Calculated properties

When Al36Ga12N48 doped with carbon and strained to +2% is calculated with our DFT code (r²SCAN, Freysoldt), the depth of the thermodynamic transition level ε(+/−) is 0.826 eV and the effective U is 0.485 eV.
When Al16Ga30B2N48 doped with carbon and strained to −1.05% is calculated with our DFT code (r²SCAN, Freysoldt), the depth of the thermodynamic transition level ε(+/−) is 0.0139 eV and the effective U is 0.0582 eV.
When Al48N48 doped with selenium and strained to +1.25% is calculated with VASP (PBEsol, Makov-Payne), the depth of the thermodynamic transition level ε(+/−) is -0.208 eV and the optical ionization energy is 0.521 eV.
When Sn incorporated into Al29Ga19N48 is calculated with our DFT code (r²SCAN, Freysoldt), the depth of the thermodynamic transition level ε(+/−) is -0.00158 eV, the effective U is 0.0948 eV and the optical ionization energy is 1.22 eV.